Simulation summary

According to r2SCAN + Landauer transport, the asymmetric 19° GB in hcp Ru with (5 2 -7 -16) of one grain parallel to (1 5 -6 -17) of the other (remark: this method missed its lab check; may not be converged) has a RA of 0.516 fΩ m², an average electron reflection coefficient, incident from the (5 2 -7 -16) grain of 47.4 %, an average electron reflection coefficient, incident from the (1 5 -6 -17) grain of 47.8 % and an area-normalized Landauer conductance of 0.9228 ×10¹⁵ S/m². According to LAK + Landauer transport, the Σ31 (7-32)[11-2] symmetric tilt grain boundary in bcc Mo (remark: the same calculation in r2SCAN missed its lab check) has a RA of 0.991 fΩ m², a mean electron reflection probability of 53.7 % and an area-normalized Landauer conductance of 0.5417 ×10¹⁵ S/m². At the LAK + Landauer transport level, the [1-10] asymmetric tilt boundary Σ3(55-4)/(-1-18) in BCC W (remark: the same calculation in r2SCAN missed its lab check) shows a RA of 1.54 fΩ m², an average electron reflection coefficient, incident from the (55-4) grain of 52.5 %, an average electron reflection coefficient, incident from the (-1-18) grain of 55.0 % and an area-normalized Landauer conductance of 0.3494 ×10¹⁵ S/m². According to PBEsol + Landauer transport, the Σ9 (11 11 -1)/(-1-11)[1-10] asymmetric tilt grain boundary in fcc Ir (remark: the same calculation in r2SCAN missed its lab check) has a RA of 0.577 fΩ m², an average electron reflection coefficient, incident from the (11 11 -1) grain of 54.5 %, an average electron reflection coefficient, incident from the (-1-11) grain of 51.8 % and an area-normalized Landauer conductance of 0.9214 ×10¹⁵ S/m².